Simulation summary

Q: What does PBEsol give for La2CoPtO6 (P21/c)?
A: The volume is 12.3 Å³ per atom.

Q: What does PBEsol give for the (001) surface of CrAgSrTe3 (P2_1/m) (t_film = 9.4 Å) (remark: doubtful)?
A: The work function is 4.97 eV.

Q: What does r2SCAN give for a (100) surface slab of NiIr3 (about 8 Å thick, with beryllium in place of the outermost iridium)?
A: The density of states within about 0.2 eV of the Fermi level is 0.777 states/eV per atom.

Task: estimate the HSE06 result for Ga9Cu2Ca3 (Immm).
Answer: formation energy -0.41 eV per atom